Simulation summary

Formula & System & Method & Remark & Result \\
\hline
clean β-Si$_3$N$_4$(0001) surface & C atom (in C8H12Pt; bonded to 3 H and Pt; C-Pt 2.00 Å) of reacted Pt(MeCp)Me3 (split into C9H15Pt (on N and Si) and H (on N)), 0.67 nm⁻² coverage & HSE06 ΔSCF on r2SCAN+rVV10 geometries & its lab check passed, but had no case like this; the surface is metastable, as it has a lower form; other products may be lower & C 1s BE (vs. E$_{vac}$ of the adsorbate-free surface, one-point calibration to experiment) 290.46 eV \\
α-cristobalite SiO2(101) with 2.4 OSiMe3 and 2.4 OH per nm² & surface C atom (bonded to 3 H, and to N of the adsorbate; 1.0 Å below the adsorbate-free surface's top heavy atom) beside reacted NH (turned into CH4N (with CH3 from the slab, on Si)), coverage 0.61 per nm² & r2SCAN ΔSCF on r2SCAN+rVV10 geometries & its lab check passed, but had no case like this; one of several forms of this termination; other products may be lower & C 1s BE (vs. E$_{vac}$ of the adsorbate-free surface, one-point calibration to experiment) 290.73 eV \\
bare bixbyite Y2O3(111) & C atom (in C2H5S; bonded to 2 H, C and S) of reacted EtSH (split into C2H5S (on Y) and H (on O)), coverage 0.52 per nm² & PBEsol ΔSCF on r2SCAN+rVV10 geometries & its lab check passed, but had no case like this; other products may be lower & C 1s BE (vs. E$_{vac}$ of the adsorbate-free surface, one-point calibration to experiment) 290.18 eV \\
hydroxylated monoclinic HfO$_2$($\bar{1}$11) slab carrying 2.3 terminal OH groups, 2.3 bridging OH groups and 2.3 H$_2$O molecules per square nanometer of surface & C atom (in C8H24N4Ta; bonded to 3 H and N; one of 8 alike) of the adsorbed product of the step O-H* + Ta(NMe2)5 → O-Ta(NMe2)4* + HNMe2, 0.76 nm⁻² coverage & PBEsol ΔSCF on r2SCAN+rVV10 geometries & its lab check passed, but had no case like this; the product may have lower forms & C 1s BE (vs. E$_{vac}$ of the adsorbate-free surface, one-point calibration to experiment) 289.97 eV \\
bare Rh(111) & C atom (bonded to H, 2 C and Co; one of 3 alike) of intact adsorbed CoCp2, coverage 1.01 per nm² & RPBE ΔSCF on r2SCAN+rVV10 geometries & its lab check passed, but had no case like this; partly dissociated, with a bond stretched by over 18%; includes a rearrangement of the slab & BE(C 1s) relative to the Fermi edge with single-line experimental calibration 284.37 eV \\
bare GaN(10-10) & C atom (in CH3; bonded to 3 H, and to Ga of the surface) of reacted AlMe2Cl (split into CH3AlCl (on Ga and N) and CH3 (on Ga)), coverage 1.01 per nm² & r2SCAN ΔSCF on r2SCAN+rVV10 geometries & its lab check passed, but had no case like this; other products may be lower & C 1s BE (vs. E$_{vac}$ of the adsorbate-free surface, one-point calibration to experiment) 288.08 eV \\
Ru(0001) slab with H adatoms in threefold fcc sites at full monolayer coverage & C atom (in a molecule with no bond to the surface; bonded to 3 H and C; one of 2 alike) of intact adsorbed Ru(EtCp)2, 0.99 nm⁻² coverage & PBEsol ΔSCF on r2SCAN+rVV10 geometries & its lab check passed, but had no case like this & BE(C 1s) relative to the Fermi edge with single-line experimental calibration 284.18 eV \\
hydroxylated α-Al$_2$O$_3$(0001) (15.3 bridging OH/nm²) & C atom (in a molecule with no bond to the surface; bonded to 2 C; one of 2 alike) of intact adsorbed 3-hexyne, 0.73 nm⁻² coverage & PBEsol ΔSCF on r2SCAN+rVV10 geometries & - & C 1s BE (vs. E$_{vac}$ of the adsorbate-free surface, one-point calibration to experiment) 289.21 eV \\
F–Si(100)(2×1) with one Si–F bond per dimer atom & C atom (bonded to 3 H and C; one of 3 alike) of intact adsorbed AlEt3, 0.85 nm⁻² coverage & r2SCAN ΔSCF on r2SCAN+rVV10 geometries & its lab check passed, but had no case like this; at best metastable, as a reacted form is lower & C 1s BE (vs. E$_{vac}$ of the adsorbate-free surface, one-point calibration to experiment) 289.38 eV \\
hydroxylated anatase TiO2(001), with 4.7 terminal OH per nm² & C atom (in C6H18N3O3Ti; bonded to 2 H, N and O) of the adsorbed product of the step O-Ti(NMe2)3* + O3 → O-Ti(NMe2)2(NMeCH2-OOOH)* (earlier: Ti(NMe2)4 binds at O-H and loses NMe2 as HNMe2), coverage 0.78 per nm² & r2SCAN ΔSCF on r2SCAN+rVV10 geometries & its lab check passed, but had no case like this; the real surface's full reconstruction is left out; the product may have lower forms & C 1s BE (vs. E$_{vac}$ of the adsorbate-free surface, one-point calibration to experiment) 292.08 eV \\